DFT results

DFT (LDA) predicts that manganese mononitride (MnN) (space group I4/mmm, tetragonal) (under biaxial strain of +1% in the (100) plane) has a magnetization M of 0.00 Bohr magnetons per atom.

LDA+U predicts that ruthenium(VIII) oxide (RuO4) (space group I-42m, tetragonal) has an elastic tensor component C33 of 50.05 GPa, an elastic tensor component C44 of 16.79 GPa and an isotropic Poisson ratio (VRH) of 0.253.

DFT (r2SCAN) predicts that HfZrMo4O16 (hafnium zirconium molybdenum oxide) (space group C2, monoclinic) (under biaxial strain of +1% in the (001) plane) has a m_e* of 1.66 mₑ.

GW (G0W0 from PBE) predicts that Na2HgSiS3Se (space group Cm, monoclinic) has a theoretical VBM–CBM gap of 2.27 eV.

PBEsol+DMFT gives TiPt2SSe5 (space group Cm, monoclinic) a largest screened d-shell local moment in the paramagnetic phase of 0.000 μB and a largest instantaneous d-shell magnetic moment of 1.470 μB.

rMGGAC gives NiAs-type niobium(II) sulfide (space group P6_3/mmc, hexagonal) a DOS near E_F (about ±0.2 eV) of 0.640 states/eV per atom and an avg. Fermi velocity v_F of 5.700 10⁵ m/s.

rev-vdW-DF2 predicts that ordered GeSe0.25S0.75 (space group P1, triclinic) has a formation enthalpy of -0.29 eV atom⁻¹.

DFT-PBEsol gives TiNbZn4 (space group F-43m) (-1.5% biaxial strain in the (001) plane) an average volume per atom of 14.2 Å³ per atom.

DFT (r2SCAN) predicts that Ca2Ni6SnC (calcium nickel tin carbide) (space group R-3m, rhombohedral) (under biaxial strain of -2.4% in the (0001) plane) has a cell length a of 5.217 Å, a unit-cell edge length c of 18.62 Å, a volumetric mass density of 6.392 g/cm³, an average nearest-neighbor distance of 2.125 Å, a minimum first-shell distance around C of 1.865 Å and a maximum distance from C to its first-shell neighbors of 1.865 Å.

PET-OMAD-S (machine-learned potential) gives InGa5BAs7 (space group R3m, rhombohedral) an average volume per atom of 22.1 Å³ per atom.

DFT (r2SCAN) gives V4AlB5 (vanadium aluminum boride) (space group Amm2, orthorhombic) a cell length a of 2.955 Å, a lattice parameter b of 3.017 Å, a unit-cell edge length c of 21.31 Å, a volumetric mass density of 4.979 g/cm³, an average nearest-neighbor distance of 2.031 Å and a minimum first-shell distance around V of 2.166 Å.

TASK gives ordered Zn0.4Hg0.6Te (space group I-4m2, tetragonal) a hole effective mass (harmonic mean over directions) of 0.126 mₑ.

DFT (LDA) predicts that CuIn2AsSe2 (space group I-4m2, tetragonal) has a bulk modulus of 65 GPa.

DFT (r2SCAN) predicts that Cd4MgS4Te (space group Imm2, orthorhombic) has a softest optical mode frequency at q = 0 (negative if unstable) of 30.61 cm^-1.

r²SCAN+rVV10 predicts that SnPtS4 (tin platinum sulfide) (space group C2/m, monoclinic) has a theoretical VBM–CBM gap of 1.37 eV.

DFT (r2SCAN) gives Sr2CPNIBr (space group Pm, monoclinic) (at the lattice parameters of Ba2CPNIBr) (remark: doubtful) a hole effective mass (harmonic mean over directions) of 2.043 mₑ.

DFT (r2SCAN) predicts that NaLiCoS2 (sodium lithium cobalt sulfide) (space group Cm, monoclinic) has a formation enthalpy of -1.07 eV atom⁻¹.

DFT-PBEsol predicts that scandium dioxide (ScO2) (space group C2/m, monoclinic) (under biaxial strain of -1.2% in the (001) plane) has an average volume per atom of 10.3 Å³ per atom.

DFT (r2SCAN) predicts that SrLaBiZrO6 (space group R3, rhombohedral) has a photon energy at which the absorption coefficient reaches 10 μm⁻¹ of 4.314 eV, a reflectance (589 nm) of 14.27 %, a 589 nm refractive index of 2.215, a 589 nm extinction coefficient of 0.000, a 193 nm refractive index of 2.392 and a 193 nm extinction coefficient of 1.668.

MS-PBEl gives intermetallic NbRuCoAl (space group F-43m, cubic) a magnetization M of 0.25 Bohr magnetons per atom.

r²SCAN+SOC predicts that intermetallic Pt2Ni3Pb4 (space group P3m1, trigonal) (under biaxial strain of -0.75% in the (0001) plane) has an average volume per atom of 18.7 Å³ per atom.

PBEsol+DMFT predicts that La2NiSb (lanthanum nickel antimonide) (space group Pnma, orthorhombic) has a largest screened d-shell local moment in the paramagnetic phase of 0.066 μB, a largest instantaneous d-shell magnetic moment of 1.024 μB and a quasiparticle mass enhancement 1/Z of 1.090.

r²SCAN+D3(BJ) predicts that AsS2 (space group C2/m, monoclinic) has a m_e* of 0.45 mₑ.

DFT (r2SCAN) gives K3ClBr2 (space group P-3m1, trigonal) a bulk modulus of 17 GPa.